First-principles data

When a Σ9(221) grain boundary in Cu with S in hole 3 is calculated with r²SCAN, the excess volume ΔV/A is 1.01 Å and the RA product is 0.7776 fΩ m².
When a Σ3 twist (110) grain boundary in Cu, second form is calculated with PET-MAD (a learned potential), the excess volume ΔV/A is 0.154 Å.
We ran PET-MAD (a learned potential) on a Σ27(552) CSL boundary in elemental Mo and found that its excess volume ΔV/A is 0.240 Å.